We ran r2SCAN meta-GGA on InSn [Pm-3m, cubic] (remark: doubtful) and found that its energy relative to the Cmme structure is 28.80 meV/atom.
When ordered W0.5Mo0.5 [R-3m, rhombohedral] is calculated with GGA-PBEsol (remark: doubtful: it includes the strain energy of another functional's geometry), the energy relative to the Cmme structure is 400.4 meV/atom.
When TiMo [Pm-3m, cubic] is calculated with r2SCAN meta-GGA (remark: doubtful: it includes the strain energy of another functional's geometry), the energy relative to the Cmme structure is -3.87 meV/atom.